First-principles data

free pair of neutral titanium and tungsten atoms, pair energy minus the sum of the isolated-atom energies, lowest state found by scalar-relativistic r²SCAN (remark: not checked against measurements) -> interaction energy (0.3 Å apart) 9128.8 eV, interaction energy (0.35 Å apart) 6088.3 eV, interaction energy (0.4 Å apart) 4156.1 eV, interaction energy (0.45 Å apart) 2897.4 eV, interaction energy (0.5 Å apart) 2071.9 eV, interaction energy (0.6 Å apart) 1129.2 eV
free pair of neutral argon and palladium atoms, pair energy minus the sum of the isolated-atom energies, lowest state found by scalar-relativistic CCSD(T) (remark: not checked against measurements) -> interaction energy (2.2 Å apart) 0.151 eV, interaction energy (2.4 Å apart) -0.061 eV
free pair of neutral technetium and tellurium atoms, pair energy minus the sum of the isolated-atom energies, lowest state found by scalar-relativistic MP2 (remark: not checked against measurements; less sure, as one determinant describes the pair poorly) -> interaction energy (1.4 Å apart) 47.29 eV
free pair of neutral helium and osmium atoms, pair energy minus the sum of the isolated-atom energies, lowest state found by scalar-relativistic CCSD(T) (remark: not checked against measurements) -> interaction energy (0.35 Å apart) 686.6 eV, interaction energy (0.4 Å apart) 484.5 eV, interaction energy (0.45 Å apart) 348.1 eV, interaction energy (0.5 Å apart) 253.9 eV
neutral Au atom interacting with a second neutral Au atom in vacuum, pair energy minus the sum of the isolated-atom energies, lowest state found by scalar-relativistic LDA (remark: not checked against measurements) -> interaction energy (0.45 Å apart) 8132.4 eV, interaction energy (0.5 Å apart) 5636.8 eV, interaction energy (0.6 Å apart) 2924.6 eV, interaction energy (0.7 Å apart) 1634.5 eV, interaction energy (0.8 Å apart) 952.5 eV, interaction energy (0.9 Å apart) 573.7 eV
free pair of neutral silicon and sulfur atoms, pair energy minus the sum of the isolated-atom energies, lowest state found by scalar-relativistic LDA (remark: not checked against measurements) -> interaction energy (0.4 Å apart) 1090.7 eV, interaction energy (0.45 Å apart) 800.9 eV, interaction energy (0.5 Å apart) 589.3 eV, interaction energy (0.6 Å apart) 336.4 eV, interaction energy (0.7 Å apart) 205.5 eV, interaction energy (0.8 Å apart) 132.4 eV
free pair of neutral strontium and lead atoms, pair energy minus the sum of the isolated-atom energies, lowest state found by scalar-relativistic PBE0 (remark: not checked against measurements; lacks spin-orbit coupling, which matters here) -> interaction energy (1.8 Å apart) 14.37 eV, interaction energy (2 Å apart) 7.069 eV, interaction energy (2.2 Å apart) 3.335 eV, interaction energy (2.4 Å apart) 1.219 eV, interaction energy (2.6 Å apart) -0.196 eV, interaction energy (2.8 Å apart) -0.916 eV
an isolated pair of neutral Cl and Cu atoms, lowest electronic state found, relative to the separate atoms by scalar-relativistic CCSD(T) (remark: not checked against measurements) -> interaction energy (1.8 Å apart) -3.021 eV
free pair of neutral carbon and xenon atoms, pair energy minus the sum of the isolated-atom energies, lowest state found by scalar-relativistic CCSD(T) (remark: not checked against measurements) -> interaction energy (1 Å apart) 72.31 eV, interaction energy (1.1 Å apart) 47.17 eV, interaction energy (1.2 Å apart) 30.43 eV, interaction energy (1.3 Å apart) 19.50 eV, interaction energy (1.4 Å apart) 12.46 eV, interaction energy (1.5 Å apart) 7.951 eV
free pair of neutral sodium and gallium atoms, pair energy minus the sum of the isolated-atom energies, lowest state found by scalar-relativistic CCSD(T) (remark: not checked against measurements) -> interaction energy (0.15 Å apart) 11354.8 eV, interaction energy (0.2 Å apart) 6527.7 eV, interaction energy (0.25 Å apart) 4172.8 eV, interaction energy (0.3 Å apart) 2734.2 eV, interaction energy (0.35 Å apart) 1848.6 eV, interaction energy (0.4 Å apart) 1291.4 eV
free pair of neutral silver and cesium atoms, pair energy minus the sum of the isolated-atom energies, lowest state found by scalar-relativistic Hartree-Fock (remark: not checked against measurements) -> interaction energy (0.35 Å apart) 9415.7 eV, interaction energy (0.4 Å apart) 6564.0 eV, interaction energy (0.45 Å apart) 4761.7 eV, interaction energy (0.5 Å apart) 3532.9 eV, interaction energy (0.6 Å apart) 2000.8 eV, interaction energy (0.7 Å apart) 1172.3 eV
free pair of neutral magnesium and indium atoms, pair energy minus the sum of the isolated-atom energies, lowest state found by scalar-relativistic ωB97M-V (remark: not checked against measurements) -> interaction energy (0.2 Å apart) 10555.2 eV, interaction energy (0.25 Å apart) 6490.5 eV, interaction energy (0.3 Å apart) 4291.1 eV, interaction energy (0.35 Å apart) 2995.1 eV, interaction energy (0.4 Å apart) 2134.6 eV, interaction energy (0.45 Å apart) 1535.9 eV
free pair of neutral lithium and technetium atoms, pair energy minus the sum of the isolated-atom energies, lowest state found by scalar-relativistic CCSD(T) (remark: not checked against measurements; less sure, as one determinant describes the pair poorly) -> interaction energy (2.2 Å apart) -0.541 eV
neutral Br atom interacting with a second neutral Br atom in vacuum, pair energy minus the sum of the isolated-atom energies, lowest state found by scalar-relativistic ωB97M-V (remark: not checked against measurements) -> interaction energy (0.3 Å apart) 7901.6 eV, interaction energy (0.35 Å apart) 5323.0 eV, interaction energy (0.4 Å apart) 3715.8 eV, interaction energy (0.45 Å apart) 2647.4 eV, interaction energy (0.5 Å apart) 1950.0 eV, interaction energy (0.6 Å apart) 1099.3 eV
free pair of neutral phosphorus and molybdenum atoms, pair energy minus the sum of the isolated-atom energies, lowest state found by scalar-relativistic LDA (remark: not checked against measurements) -> interaction energy (1.1 Å apart) 64.79 eV, interaction energy (1.2 Å apart) 39.86 eV, interaction energy (1.3 Å apart) 24.10 eV, interaction energy (1.4 Å apart) 13.41 eV, interaction energy (1.5 Å apart) 6.302 eV, interaction energy (1.6 Å apart) 1.624 eV
an isolated pair of neutral Te and Ta atoms, lowest electronic state found, relative to the separate atoms by scalar-relativistic ωB97M-V (remark: not checked against measurements; lacks spin-orbit coupling, which matters here) -> interaction energy (1.8 Å apart) 8.000 eV, interaction energy (2 Å apart) 0.544 eV, interaction energy (2.2 Å apart) -2.482 eV
an isolated pair of neutral Ne and Mg atoms, lowest electronic state found, relative to the separate atoms by scalar-relativistic Hartree-Fock (remark: not checked against measurements) -> interaction energy (2.4 Å apart) 0.468 eV, interaction energy (2.6 Å apart) 0.321 eV, interaction energy (2.8 Å apart) 0.217 eV, interaction energy (3 Å apart) 0.144 eV, interaction energy (3.25 Å apart) 0.084 eV
free pair of neutral yttrium and tellurium atoms, pair energy minus the sum of the isolated-atom energies, lowest state found by scalar-relativistic Hartree-Fock (remark: not checked against measurements) -> interaction energy (1.4 Å apart) 59.39 eV, interaction energy (1.5 Å apart) 42.14 eV, interaction energy (1.6 Å apart) 29.57 eV, interaction energy (1.8 Å apart) 13.66 eV, interaction energy (2 Å apart) 4.869 eV, interaction energy (2.2 Å apart) 0.367 eV
an isolated pair of neutral Ga and Cs atoms, lowest electronic state found, relative to the separate atoms by scalar-relativistic PBE0 (remark: not checked against measurements) -> interaction energy (0.3 Å apart) 10059.0 eV, interaction energy (0.35 Å apart) 6800.4 eV, interaction energy (0.4 Å apart) 4764.3 eV, interaction energy (0.45 Å apart) 3347.9 eV, interaction energy (0.5 Å apart) 2413.9 eV, interaction energy (0.6 Å apart) 1355.7 eV
free pair of neutral sodium and scandium atoms, pair energy minus the sum of the isolated-atom energies, lowest state found by scalar-relativistic MP2 (remark: not checked against measurements) -> interaction energy (0.125 Å apart) 11456.2 eV, interaction energy (0.15 Å apart) 8353.5 eV, interaction energy (0.2 Å apart) 4811.2 eV, interaction energy (0.25 Å apart) 3008.2 eV, interaction energy (0.3 Å apart) 2022.3 eV, interaction energy (0.35 Å apart) 1443.3 eV
free pair of neutral tin and tantalum atoms, pair energy minus the sum of the isolated-atom energies, lowest state found by scalar-relativistic PBE0 (remark: not checked against measurements; lacks spin-orbit coupling, which matters here) -> interaction energy (1.1 Å apart) 179.9 eV, interaction energy (1.2 Å apart) 118.1 eV, interaction energy (1.3 Å apart) 77.70 eV, interaction energy (1.4 Å apart) 51.15 eV, interaction energy (1.5 Å apart) 33.64 eV, interaction energy (1.6 Å apart) 22.03 eV
an isolated pair of neutral Ar and Fe atoms, lowest electronic state found, relative to the separate atoms by scalar-relativistic MP2 (remark: not checked against measurements) -> interaction energy (0.5 Å apart) 908.3 eV, interaction energy (0.6 Å apart) 521.0 eV, interaction energy (0.7 Å apart) 287.3 eV, interaction energy (0.8 Å apart) 164.1 eV, interaction energy (0.9 Å apart) 100.8 eV, interaction energy (1 Å apart) 66.16 eV
free pair of neutral neon and xenon atoms, pair energy minus the sum of the isolated-atom energies, lowest state found by scalar-relativistic LDA (remark: the same calculation in r2SCAN missed its lab check on noble gases' repulsion below 80 eV) -> interaction energy (1.8 Å apart) 5.656 eV, interaction energy (2 Å apart) 2.841 eV, interaction energy (2.2 Å apart) 1.352 eV, interaction energy (2.4 Å apart) 0.599 eV, interaction energy (2.6 Å apart) 0.236 eV, interaction energy (2.8 Å apart) 0.071 eV
an isolated pair of neutral Ti and Ni atoms, lowest electronic state found, relative to the separate atoms by scalar-relativistic PBE0 (remark: not checked against measurements) -> interaction energy (1.1 Å apart) 34.96 eV, interaction energy (1.2 Å apart) 19.64 eV, interaction energy (1.3 Å apart) 10.55 eV, interaction energy (1.4 Å apart) 5.280 eV, interaction energy (1.5 Å apart) 2.264 eV, interaction energy (1.6 Å apart) 0.538 eV
an isolated pair of neutral Si and La atoms, lowest electronic state found, relative to the separate atoms by scalar-relativistic r²SCAN (remark: not checked against measurements; r2SCAN's free La atom has a configuration that isn't the lowest in CCSD(T)) -> interaction energy (1 Å apart) 145.7 eV, interaction energy (1.1 Å apart) 101.9 eV, interaction energy (1.2 Å apart) 69.21 eV, interaction energy (1.3 Å apart) 46.13 eV, interaction energy (1.4 Å apart) 30.06 eV, interaction energy (1.5 Å apart) 19.01 eV
an isolated pair of neutral Ca and Ba atoms, lowest electronic state found, relative to the separate atoms by scalar-relativistic MP2 (remark: not checked against measurements; less sure, as one determinant describes the pair poorly) -> interaction energy (2.4 Å apart) 3.539 eV, interaction energy (2.6 Å apart) 2.633 eV, interaction energy (2.8 Å apart) 2.110 eV, interaction energy (3 Å apart) 1.668 eV, interaction energy (3.25 Å apart) 1.022 eV
an isolated pair of neutral Ag and Tl atoms, lowest electronic state found, relative to the separate atoms by scalar-relativistic MP2 (remark: not checked against measurements; lacks spin-orbit coupling, which matters here) -> interaction energy (2 Å apart) 2.062 eV, interaction energy (2.2 Å apart) -0.590 eV, interaction energy (2.4 Å apart) -1.603 eV
an isolated pair of neutral Pt atoms, lowest electronic state found, relative to the separate atoms by scalar-relativistic LDA (remark: not checked against measurements) -> interaction energy (1 Å apart) 324.6 eV, interaction energy (1.1 Å apart) 199.3 eV
free pair of neutral silicon and argon atoms, pair energy minus the sum of the isolated-atom energies, lowest state found by scalar-relativistic PBE0 (remark: not checked against measurements) -> interaction energy (0.15 Å apart) 9121.9 eV, interaction energy (0.2 Å apart) 5264.2 eV, interaction energy (0.25 Å apart) 3310.2 eV, interaction energy (0.3 Å apart) 2246.8 eV, interaction energy (0.35 Å apart) 1630.2 eV, interaction energy (0.4 Å apart) 1191.7 eV
free pair of neutral oxygen and calcium atoms, pair energy minus the sum of the isolated-atom energies, lowest state found by scalar-relativistic MP2 (remark: not checked against measurements; less sure, as one determinant describes the pair poorly) -> interaction energy (0.8 Å apart) 73.38 eV
free pair of neutral sulfur and technetium atoms, pair energy minus the sum of the isolated-atom energies, lowest state found by scalar-relativistic r²SCAN (remark: not checked against measurements; r2SCAN's free Tc atom has a configuration that isn't the lowest in CCSD(T)) -> interaction energy (0.9 Å apart) 171.9 eV, interaction energy (1 Å apart) 105.0 eV, interaction energy (1.1 Å apart) 64.70 eV, interaction energy (1.2 Å apart) 39.72 eV, interaction energy (1.3 Å apart) 23.82 eV, interaction energy (1.4 Å apart) 13.18 eV
free pair of neutral helium and bromine atoms, pair energy minus the sum of the isolated-atom energies, lowest state found by scalar-relativistic LDA (remark: not checked against measurements) -> interaction energy (0.3 Å apart) 593.9 eV, interaction energy (0.35 Å apart) 419.5 eV, interaction energy (0.4 Å apart) 308.3 eV, interaction energy (0.45 Å apart) 231.7 eV, interaction energy (0.5 Å apart) 175.9 eV, interaction energy (0.6 Å apart) 102.6 eV